Within RPBE ΔSCF on r2SCAN+rVV10 geometries, a Sc atom (bonded to 15 C) of gaseous tris(cyclopentadienyl)scandium (ScCp3) (single molecule in vacuum) (remark: its lab check passed, but lacked some of these elements; its calibration, in a metal, may not carry over; less sure for a transition metal in a compound) is found to have a Sc 2p3/2 binding energy (referenced to the vacuum level, calibrated to one measured line) of 405.54 eV.